Computed values

ZrNi4Sn (F-43m) | DFT (PBEsol) (remark: without LO-TO splitting) | ω_max(Γ): 356 cm⁻¹
Mg6SO3Se2 (P1) | DFT (PBEsol) (remark: without LO-TO splitting) | ω_max(Γ): 546 cm⁻¹
CdRh2Zn (Fm-3m) | HISS (remark: without LO-TO splitting) | ω_max(Γ): 217 cm⁻¹
CoGe2 (Cmce), +3% (100) biaxial strain, out-of-plane dimension fixed | DFT (PBEsol) (remark: without LO-TO splitting) | ω_max(Γ): 267 cm⁻¹
La2GaFeO6 (R-3) | r2SCAN meta-GGA (remark: not the ground state; without LO-TO splitting) | ω_max(Γ): 702 cm⁻¹
HfMnRu2 (P4/mmm) | DFT (PBEsol) (remark: without LO-TO splitting) | ω_max(Γ): 238 cm⁻¹
KHCl2 (I4/mcm) | PET-MAD-S 1.6 (machine-learned potential) (remark: without LO-TO splitting) | ω_max(Γ): 834 cm⁻¹
SrCu4P2 (R-3m) | PET-OMat-S (machine-learned potential) (remark: without LO-TO splitting) | ω_max(Γ): 299 cm⁻¹
CaAg5 (F-43m) | DFT (PBEsol) (remark: without LO-TO splitting) | ω_max(Γ): 252 cm⁻¹
Al2Te5 (Cmc2_1), +2% (001) biaxial strain, out-of-plane dimension fixed | HSE06+D3 (remark: without LO-TO splitting) | ω_max(Γ): 390 cm⁻¹
BeCd2ZnS4 (R3m), -1.2% uniaxial strain along [11-20] | DFT (PBEsol) (remark: without LO-TO splitting) | ω_max(Γ): 603 cm⁻¹
Hf4PtCo (P4/mmm) | r2SCAN meta-GGA (remark: without LO-TO splitting) | ω_max(Γ): 177 cm⁻¹
CsTlI2 (R3m) | DFT (PBEsol) (remark: without LO-TO splitting) | ω_max(Γ): 70 cm⁻¹
Nb9Fe2Ru (C2/m), biaxial ε∥ = +2%, (001) plane | SevenNet-0 (machine-learned potential) (remark: without LO-TO splitting) | ω_max(Γ): 193 cm⁻¹
CdHg3STe3 (R3m) | DFT-LDA (remark: without LO-TO splitting) | ω_max(Γ): 247 cm⁻¹
Ca2MnI6 (P-31m) | DFT-LDA (remark: without LO-TO splitting) | ω_max(Γ): 217 cm⁻¹